crystal; symmetry; system; functional; net spin moment of the cell [μB]; largest spin moment on one atom [μB]
CdO; Pmmn; neutral Cd vacancy (site 1 of 2), 24-atom cell; LDA; 2; 0.544